O monovacancy near the interface of Al2O3-capped, Ga-terminated GaAs(001), 0.1 Å into the amorphous Al2O3 from interface 2, the lower cation-terminated (001) face of GaAs against Al2O3, at a site bonded to 1 Al + 2 Ga / HSE06 hybrid DFT (remark: one site in one model; one charge is only metastable; the glass itself may hold the carrier; this method missed its lab check) / transition level above valence band of GaAs (0/-1) 1.54 eV / transition level below conduction band of GaAs (0/-1) -0.29 eV / transition level above valence band of amorphous Al2O3 (0/-1) 4.30 eV / transition level below conduction band of amorphous Al2O3 (0/-1) 1.13 eV / transition level above valence band of GaAs (-1/-2) 1.61 eV / transition level below conduction band of GaAs (-1/-2) -0.36 eV